DFT results

We ran PBEsol + harmonic transition-state theory on rescaled r2SCAN geometries and vibrations on Cl(i) diffusion in nickel monosilicide (Pnma, No. 62) (in its stable configuration Cl displaces Si and occupies its site, along [010], where diffusion is fastest) (remark: not checked against measurements; the small cell strains the interstitial, raising its energy; the small cell strains the saddle, raising its energy; one saddle of the network is mostly a move of host atoms, with an assumed prefactor; an unconverged hop may be higher; a lower path may have been missed; most of the impurity would be trapped at vacancies, so a measured diffusivity would be lower; reaching this path from the most stable site may cost more) and found that its log10 of the diffusivity in m²/s (100 °C) is -25.6, its log10 of the diffusivity in m²/s (400 °C) is -17.3, its log10 of the diffusivity in m²/s (800 °C) is -13.5, its activation energy of diffusion (Arrhenius slope at 400 °C) is 1.38 eV and its log10 of the diffusion prefactor D0 in m²/s (400 °C) is -7.0.
When In-site Al in indium arsenide (zero net charge) is calculated with HSE06, the on-site force constant of Al (in any direction) is 8.6 eV/Å².